First-principles data

With PBEsol on r2SCAN+rVV10 geometries, we obtain for a substrate-free HfO2 film 8 cation layers thick, cut parallel to the (100) plane of the tetragonal P42/nmc crystal (Miller indices refer to a 3.6 × 3.6 × 5.2 Å cell, 2 O per 37 Å² cell on each surface replaced by 2 F each) (remark: not checked against measurements; it may have no barrier to the lower form; only metastable) a specific surface energy (mean of both faces, relative to the crystal and free HF and H2O at 0 K) of -0.37 J m-2, an energy above the monoclinic bulk (space group P21/c), with HF and H2O referenced to the free molecules at 0 K of 29.8 meV per cation and a magnitude of the vacuum-level offset between the two faces of 0.00 eV.